{"compound": "HYO2", "space_group": "Pmn21", "method": "r2SCAN meta-GGA", "average volume per atom [Å^3/atom]": 11.6}